Computed values

compound & space group & case & method & remark & defect's donor level by HSE06, below the conduction-band bottom [eV] & defect's deepest level by HSE06, from the nearer band edge [eV] \\
\hline
ordered InSb$_{0.5}$As$_{0.5}$ & P$\bar{4}$m2, tetragonal & In-site Si & a hydrogen-like model (on r2SCAN+rVV10's band mass) & a hydrogen-like estimate & 0.00 & 0.00 \\
Bi$_{7}$Ta$_{3}$O$_{18}$ & C2/m, monoclinic & Bi-site Nb & the study of a defect in HSE06 (with r2SCAN's lattice and size correction) & - & 1.15 & 1.15 \\